First-principles data

compound	symmetry	system	method	electron affinity χ [eV]
(010)-oriented ordered Hg0.6Zn0.4Se0.2Te0.8 surface	Imm2, No. 44	6.6 Å thin film	LDA	4.27
(010)-oriented Cu2SiTe3 surface	Fdd2, No. 43	12.5 Å thin film	GGA-PBEsol	4.87
(101)-oriented GaBaSbF surface	P4/nmm, No. 129	8.3 Å thin film	r²SCAN	3.42
LiSrBi	Pnma	(100) surface, 4.0 Å film	HSE	1.75